First-principles data

| Compound | Space group | System | Method | Mean net Bader charge of 2 oxygen atoms located 3.1 Å from the center of the defect (algebraically lower of 2 site types there) [e] | Bader charge of one O atom 3.1 Å from the defect center (higher value of the 2 types at that distance) [e] | Q_O (Bader, single atom at r = 3.2 Å from the defect centre) [e] | Mean Bader charge per atom for 2 O atoms lying 3.9 Å from the defect center [e] | Q_Hf (Bader, single atom at r = 4.2 Å from the defect centre) [e] | Mean Bader charge per atom for 3 Hf atoms lying 4.5 Å from the defect center [e] |
|---|---|---|---|---|---|---|---|---|---|
| monoclinic HfO2 | P2_1/c | nearest-neighbor Y_Hf–Lu_Hf pair, charge state 0 | r2SCAN | -1.35 | -0.75 | -1.32 | -1.36 | 2.66 | 2.65 |